formula	symmetry	case	functional	remark	result
Sc2Rh4ZnIn	C2/m	-	GGA-PBEsol	-	mean atomic volume 15.3 Å³/atom
TaSnSe2	P-6m2	-	r2SCAN+SOC	-	mean atomic volume 23.6 Å³/atom
Sc2AlNbO7	Cm	V(O)^{×} defect (site 4 of 5), 33-atom supercell, elemental reference states	HSE	-	E_form 6.07 eV
Ba2Au5Sb2As	P-4m2	-	r²SCAN	doubtful	DOS near EF (about ±0.4 eV) 0.279 states/eV per atom
Ta5WRu4	P4/mmm	-	r²SCAN	-	unit-cell parameter a 3.196 Å; cell length c 15.61 Å; density 15.55 g/cm³; nearest-neighbor distance averaged over all atoms 2.733 Å; separation of the closest pair of atoms 2.721 Å
Mg2MoPd9	P4/mmm	-	r²SCAN	-	DOS near EF (about ±0.4 eV) 0.727 states/eV per atom
Ca3MgO4	Pmmm	V(Mg)^{×} defect, periodic cell with 32 atoms	GGA-PBEsol	doubtful: the moment doesn't fit the electron count, so bands are partly filled on this k-mesh	net spin magnetic moment per cell 1.779 Bohr magnetons; highest spin magnetic moment among all atomic sites 0.226 Bohr magnetons
Zr3AlN	Cmcm	-	PET-OMAD-S (machine-learned potential)	-	VRH shear modulus G 75.71 GPa; Young's modulus (Voigt–Reuss–Hill average) 188.8 GPa; Poisson's ratio (Hill) 0.247; longitudinal acoustic velocity (polycrystalline average) 6.063 km/s; isotropic aggregate VS 3.517 km/s; Debye characteristic temperature from elastic data 451.3 K
L21 Co2FeSi	-	Rh(Fe) defect, site fraction 1/8	HSE	-	DOS near EF (about ±0.4 eV) 0.124 states/eV per atom; spin polarization around the Fermi energy 80.05 %; highest spin magnetic moment among all atomic sites 3.320 Bohr magnetons
BaZnO2 (barium zinc oxide)	Pnma	(100) slab, thickness t = 6.0 Å	HISS+SOC	-	electron affinity 1.36 eV
Ti6WIr5	Cmmm	-	vdW-DF2	-	DOS near EF (about ±0.4 eV) 0.936 states/eV per atom
(010)-oriented BaSrCrO4 surface	P2_1/m	thickness t = 11.5 Å	r²SCAN	-	net spin moment 0.29 Bohr magnetons per atom
HfAg3S4	P-43m	V(S)^{×} defect, periodic cell with 32 atoms	r2SCAN+SOC	-	DOS near EF (about ±0.4 eV) 0.504 states/eV per atom
V2WMoTe8	P3m1	-	TM	doubtful: the moment doesn't fit the electron count, so bands are partly filled on this k-mesh	highest spin magnetic moment among all atomic sites 0.979 Bohr magnetons
HfTe3 (hafnium tritelluride)	P2_1/m	Sn(Hf) defect, 25% Sn substitution	r2SCAN+rVV10	-	unit-cell parameter a 5.990 Å; unit-cell edge length b 3.974 Å; cell length c 10.34 Å; ⟨dNN⟩ (dopant site, 8-fold coordination) 3.191 Å; ΔV_atom/V_atom 5.112 %
CdSiP2 (cadmium silicon diphosphide)	I-42d	Ga(Cd) defect, 25% Ga substitution	r²SCAN	-	unit-cell parameter a 5.687 Å; cell length c 10.27 Å; ⟨dNN⟩ (dopant site, 4-fold coordination) 2.428 Å; ΔV_atom/V_atom -2.269 %
(001)-oriented RhAsS surface	P2_13	thickness t = 11.5 Å	sX-LDA	-	electron affinity 4.87 eV
Sr2Fe3O3Se2	Pbam	As(Se) defect, site fraction 1/8	GGA-PBEsol	-	DOS near EF (about ±0.4 eV) 0.584 states/eV per atom; spin polarization around the Fermi energy -41.02 %; net spin magnetic moment per cell 42.25 Bohr magnetons; highest spin magnetic moment among all atomic sites 3.108 Bohr magnetons
(100)-oriented Pb2SeTe surface	Pmn2_1	thickness t = 9.1 Å	GGA-PBEsol	-	electron affinity 3.90 eV
Cu7Zn	Fm-3m	C(i)^{×} defect, 32-atom host supercell, Cu-rich regime	rev-vdW-DF2	doubtful: it includes the strain energy of another functional's geometry	E_form 2.82 eV
Ta2Se5	Pmmn	-	r2SCAN+rVV10	-	calculated band gap 1.06 eV
(11-20)-oriented Ga3BN2P2 surface	P3m1	thickness t = 6.7 Å	r²SCAN	-	nearest-neighbor distance averaged over all atoms 1.848 Å; extent of the slab's atomic coordinates along the surface normal 6.436 Å; separation of the closest pair of atoms 1.404 Å
TiMnRhSn	F-43m	V(Sn)^{×} defect, periodic cell with 32 atoms	GGA-PBEsol	-	average nearest-neighbor outward relaxation at the defect site -0.120 Å; max. displacement of host atoms 0.135 Å
Hf3Ta2NbC6	P3m1	Sc(Ta) defect (site 1 of 2), site fraction 1/6	PET-OMat-S (machine-learned potential)	-	substitution energy E_sub -0.45 eV
Ta3InB2	P6_3/mmc	Hf(Ta) defect (3-fold site), site fraction 1/18	WC	-	DOS near EF (about ±0.4 eV) 0.298 states/eV per atom
V6IrAl	Pm-3	neutral Ir-on-Al antisite, 32-atom cell, from the pure elements	r²SCAN	-	E_form -1.13 eV
(100)-oriented IrCuZnGa surface	I-4m2	thickness t = 3.8 Å	r²SCAN	-	surface energy per unit area 1.40 J m-2
(110)-oriented Pb4SnSSe4 surface	I4/m	thickness t = 13.5 Å	GGA-PBEsol	-	electron affinity 3.77 eV
TaNi14Ga	P4/mmm	Pd(Ni) defect (site 1 of 5), site fraction 1/28	PET-OMat-S (machine-learned potential)	-	substitution energy E_sub 0.10 eV
wurtzite-derived zinc silicon nitride	-	In(Zn) defect, site fraction 1/8	SevenNet-0 (machine-learned potential)	-	substitution energy E_sub 1.49 eV
Co5PtAl6	Cmmm	V(Co)^{×} defect (site 2 of 3), periodic cell with 36 atoms	HSE	-	DOS near EF (about ±0.4 eV) 0.288 states/eV per atom; spin polarization around the Fermi energy -8.47 %; net spin magnetic moment per cell 11.91 Bohr magnetons; highest spin magnetic moment among all atomic sites 1.295 Bohr magnetons
ZrNbMn2	P4/mmm	(110) surface, 4.3 Å film	LDA	-	DOS near EF (about ±0.2 eV) 1.318 states/eV per atom; spin polarization around the Fermi energy -38.98 %; highest spin magnetic moment among all atomic sites 1.666 Bohr magnetons